Simulation summary

Crystal	Space group	measured	Method	Remark	Result
ordered Cs$_{2}$Hf$_{0.5}$Ti$_{0.5}$As$_{2}$	I222	-	HSE06 hybrid DFT	-	theoretical least direct gap 1.03 eV; theoretical band gap with spin-orbit coupling 1.02 eV
scandium indium telluride (ScInTe$_{2}$)	I4/mcm	-	r2SCAN+rVV10	-	theoretical least direct gap 0.82 eV
CaF2	Fm-3m	smallest direct gap = 11.7 eV (fluorite, single crystal, Γ15-Γ1 interband transition, above exciton peak, reflection spectra)	HSE06 hybrid DFT	-	theoretical least direct gap 9.81 eV
zirconium tin tantalum oxide (Zr$_{4}$SnTa$_{2}$O$_{14}$)	C2/c	-	HSE06 hybrid DFT	-	theoretical least direct gap 3.32 eV
Ag$_{2}$GeBr$_{4}$	Cm	-	HSE06 hybrid DFT	-	theoretical least direct gap 2.08 eV; density 4.94 g/cm³; energy above competing phases 71 meV/atom
Na$_{2}$B$_{5}$C$_{2}$N$_{3}$	C222$_{1}$	-	HSE06 hybrid DFT	-	theoretical least direct gap 2.49 eV
bismuth scandium oxide (BiScO$_{3}$)	R3c	-	HSE06 hybrid DFT	-	theoretical least direct gap 4.36 eV; theoretical band gap with spin-orbit coupling 3.83 eV
CsInSb	C2/m	-	HSE06 hybrid DFT	-	theoretical least direct gap 1.01 eV; theoretical band gap with spin-orbit coupling 0.66 eV
NaSr$_{4}$GdYAlB$_{6}$O$_{18}$	P1	-	HSE06 hybrid DFT	-	theoretical least direct gap 6.75 eV
HoSeCl	Pmmn	-	HSE06 hybrid DFT	4f levels left out	theoretical least direct gap 3.17 eV; theoretical band gap with spin-orbit coupling 3.04 eV
Sc$_{2}$Ba$_{3}$H$_{6}$O$_{3}$	R-3c	-	HSE06 hybrid DFT	-	theoretical least direct gap 3.75 eV; theoretical band gap with spin-orbit coupling 3.63 eV
ZnBaRbIO$_{6}$	F-43m	-	r2SCAN meta-GGA	-	theoretical least direct gap 0.52 eV